Simulation summary

HfSnO4 [P2/c] by TASK -> theoretical E_g,dir^TASK − E_g,fund^TASK 0.08 eV